Calculated properties

Compound, Theory, Remark, Result, experimental value
hafnium diboride (112̄0) on top of hexagonal gallium nitride (112̄0), r2SCAN+rVV10 with HSE06 band edges, this method failed a lab check: a barrier's change between two metals on one substrate, electron barrier 0.466 eV; hole barrier 2.73 eV, -
nickel monosilicide (111) on top of tetragonal germanium dioxide (100), r2SCAN+rVV10 with HSE06 band edges, this method failed a lab check: a barrier's change between two metals on one substrate, electron barrier -0.0228 eV; hole barrier 3.77 eV, -
P63/mmc NiAs(10-11) on F-43m ZnS(110), r2SCAN+rVV10 with HSE06 band edges, this method failed a lab check: a barrier's change between two metals on one substrate, electron barrier 1.63 eV; hole barrier 1.78 eV, -
P63/mmc AuSn(10-11) on F-43m GaN(100), r2SCAN+rVV10 with HSE06 band edges, this method failed a lab check: a barrier's change between two metals on one substrate, electron barrier 0.503 eV; hole barrier 2.50 eV, -
gallium phosphide (110) with an osmium overlayer, r2SCAN with HSE06 band edges, this method failed a lab check: a barrier's change between two contacts on one III–V crystal; this method failed a lab check: a barrier's change between two nitrides or other such compounds on Si or Ge, electron barrier 0.945 eV; hole barrier 1.29 eV, -
InGaAs₂ (110) with a nickel germanide overlayer, r2SCAN with HSE06 band edges, this method failed a lab check: a barrier's change between two contacts on one III–V crystal; this method failed a lab check: a barrier's change between two nitrides or other such compounds on Si or Ge, electron barrier -0.0662 eV; hole barrier 0.585 eV, -
gold (110) on top of SiGe (110), r2SCAN+rVV10 with HSE06 band edges, this method failed a lab check: a barrier's change between two metals on one substrate, electron barrier 0.762 eV; hole barrier 0.246 eV, -
BaNbO₃ (110) on top of calcium oxide (100), r2SCAN+rVV10 with HSE06 band edges, this method failed a lab check: a barrier's change between two metals on one substrate, electron barrier 1.42 eV; hole barrier 3.89 eV, -
Nb₃Te₄ (101̄0) on top of cadmium fluoride (110), r2SCAN+rVV10 with HSE06 band edges, this method failed a lab check: a barrier's change between two metals on one substrate, electron barrier 0.188 eV; hole barrier 5.04 eV, -
In₂AsP (110) with a ruthenium overlayer, r2SCAN with HSE06 band edges, this method failed a lab check: a barrier's change between two contacts on one III–V crystal; this method failed a lab check: a barrier's change between two nitrides or other such compounds on Si or Ge, electron barrier -0.242 eV; hole barrier 0.993 eV, -
Fm-3m Au(111) on P63/mmc BN(0001), r2SCAN+rVV10 with HSE06 band edges, this method failed a lab check: a barrier's change between two metals on one substrate, electron barrier 3.47 eV; hole barrier 2.05 eV, Au on BN (cubic): Schottky barrier for holes = 3.1 eV (p-type)
LaRu₂ (100) on top of calcium sulfide (100), r2SCAN+rVV10 with HSE06 band edges, this method failed a lab check: a barrier's change between two metals on one substrate, electron barrier 0.885 eV; hole barrier 2.51 eV, -
titanium (101̄1) on top of zinc tin arsenide (110), r2SCAN+rVV10 with HSE06 band edges, this method failed a lab check: a barrier's change between two metals on one substrate, electron barrier 0.145 eV; hole barrier 0.498 eV, -
Pbcn FeAl3Si2(001) on Fm-3m SrS(100), r2SCAN+rVV10 with HSE06 band edges, this method failed a lab check: a barrier's change between two metals on one substrate, electron barrier 0.516 eV; hole barrier 2.90 eV, -
Cr(110) on HfO2(101) (tetragonal zirconia structure), r2SCAN+rVV10 with HSE06 band edges, -, electron barrier 2.00 eV, -
Yb3Si5 on ZnS(110), r2SCAN with HSE06 band edges, this method failed a lab check: a barrier's change between two contacts on one III–V crystal; this method failed a lab check: a barrier's change between two nitrides or other such compounds on Si or Ge, electron barrier 0.962 eV; hole barrier 2.40 eV, -
"gold (100) on top of indium nitride (101̄0), lattice match 2", r2SCAN+rVV10 with HSE06 band edges, this method failed a lab check: a barrier's change between two metals on one substrate, electron barrier -0.372 eV; hole barrier 1.06 eV, -
nickel antimonide (0001) on top of thorium dioxide (111), r2SCAN+rVV10 with HSE06 band edges, this method failed a lab check: a barrier's change between two metals on one substrate, electron barrier 2.15 eV; hole barrier 3.88 eV, -
nickel (001)/strontium orthotitanate (001), r2SCAN+rVV10 with HSE06 band edges, -, electron barrier 0.845 eV, -
Cu₃Sn (100) on top of lithium telluride (111), r2SCAN+rVV10 with HSE06 band edges, this method failed a lab check: a barrier's change between two metals on one substrate, electron barrier 1.94 eV; hole barrier 0.984 eV, -
1L indium monoselenide/zirconium silicon selenide interface, r2SCAN+rVV10 with HSE06 band edges, "this method failed a lab check: a barrier's change between two contacts, against spectra", electron barrier 0.812 eV; hole barrier 1.60 eV, -
hafnium tritelluride (001) on top of tetragonal germanium dioxide (110), r2SCAN+rVV10 with HSE06 band edges, this method failed a lab check: a barrier's change between two metals on one substrate, electron barrier 0.230 eV; hole barrier 3.52 eV, -
silicon (110) with a titanium overlayer, r2SCAN with HSE06 band edges, -, electron barrier 0.204 eV; hole barrier 0.915 eV, "Ti on Si: Schottky barrier for electrons = 0.5 eV (film, 2e+16 carriers per cm³, n-type epitaxial layer, ideality factor 1.04, forward I-V), Schottky barrier for holes = 0.61 eV ((111) face, p-type)"
Ti2AlC on ZnTe(001), r2SCAN with HSE06 band edges, this method failed a lab check: a barrier's change between two contacts on one III–V crystal; this method failed a lab check: a barrier's change between two nitrides or other such compounds on Si or Ge, electron barrier 0.882 eV; hole barrier 1.08 eV, -
YNi₂ (111) on top of hexagonal boron nitride (0001), r2SCAN+rVV10 with HSE06 band edges, this method failed a lab check: a barrier's change between two metals on one substrate, electron barrier 1.56 eV; hole barrier 3.96 eV, -
P63/mmc Ho(10-11) on Fm-3m CaF2(111), r2SCAN+rVV10 with HSE06 band edges, this method failed a lab check: a barrier's change between two metals on one substrate; 4f levels left out, electron barrier 1.81 eV; hole barrier 7.68 eV, -
P6/mmm LaGa2(10-12) on Fm-3m LiH(100), r2SCAN+rVV10 with HSE06 band edges, this method failed a lab check: a barrier's change between two metals on one substrate, electron barrier 0.913 eV; hole barrier 3.05 eV, -
Zr₃O (0001) on top of aluminum nitride (112̄0), r2SCAN+rVV10 with HSE06 band edges, this method failed a lab check: a barrier's change between two metals on one substrate, electron barrier 2.24 eV; hole barrier 3.41 eV, -
indium (110) on top of gallium phosphide (100), r2SCAN+rVV10 with HSE06 band edges, this method failed a lab check: a barrier's change between two metals on one substrate, electron barrier 1.50 eV; hole barrier 0.714 eV, "In on GaP: Schottky barrier for holes = 1.04 eV ((110) face, laterally homogeneous, image-force corrected, I/V)"
aluminum arsenide (001) with an Yb₃Si₅ overlayer, r2SCAN with HSE06 band edges, this method failed a lab check: a barrier's change between two contacts on one III–V crystal; this method failed a lab check: a barrier's change between two nitrides or other such compounds on Si or Ge, electron barrier 0.240 eV; hole barrier 1.75 eV, -
P63/mmc Ru(10-11) on P42/mnm MnF2(100), r2SCAN+rVV10 with HSE06 band edges, this method failed a lab check: a barrier's change between two metals on one substrate, electron barrier 3.03 eV; hole barrier 1.79 eV, -
Ir(001) on BeO(11−20) (wurtzite structure), r2SCAN+rVV10 with HSE06 band edges, -, electron barrier 5.60 eV, -